Computed values

compound	space group	functional	remark	result
monoclinic MnFe4Pt3	Pm	DFT (r2SCAN)	-	magnetization M 0.0 μB/atom
tetragonal WFeIr6	P4/mmm	MACE-MPA-0 (machine-learned potential)	-	cell volume per atom 15 A^3/atom
orthorhombic Mn2Ir5Rh5	Pmmm	DFT (PBEsol)	-	lattice parameter a 3.779 Å; lattice constant b 3.787 Å; lattice parameter c 11.30 Å; volumetric mass density 16.29 g cm⁻³; average nearest-neighbor distance ⟨dNN⟩ 2.650 Å; shortest Mn–neighbor distance in the first coordination shell 2.650 Å
rhombohedral Ca3In4O9	R32	LAK	doubtful	harmonic average of the effective mass of holes over crystal directions 1.695 m0